First-principles data

With GGA-PBE, we obtain for K<sub>2</sub>InCoF<sub>6</sub> (potassium indium cobalt fluoride) (Fm-3m) a mean density of states in a window of roughly ±0.2 eV centred on E<sub>F</sub> of 0.901 states/eV per atom, a spin polarization near the Fermi level of -93.09 % and a highest spin magnetic moment among all atomic sites of 2.349 μB.
With r²SCAN, we obtain for TiNiGa intermetallic (P-62m) a mean density of states in a window of roughly ±0.2 eV centred on E<sub>F</sub> of 0.506 states/eV per atom.